Within ωB97X-D3(BJ), the gas-phase formation of Sc(CH₃S)Br₂ and HBr from ScBr₃ and CH₃SH by protonolysis is found to have a first reactant's reacting Sc–Br bond length of 2.41 Å, a MBO(Sc–Br) for the reacting bond in the first reactant of 1.12, a q(Sc) (Hirshfeld, reactant 1) of 0.59 e, a separation between the H and S atoms of the second reactant's reacting bond of 1.34 Å and a Mayer bond index for the H-S bond that reacts in the second reactant of 0.98.